Calculated properties

Q: What does PBEsol+D3(BJ) give for Sn2SiGeO8 (Pmmm) (remark: doubtful: the cell and its end members may not have kept one structure)?
A: The E_mix (ref. SnGeO4 and SnSiO4, both Pmmm) is -2.088 meV per atom.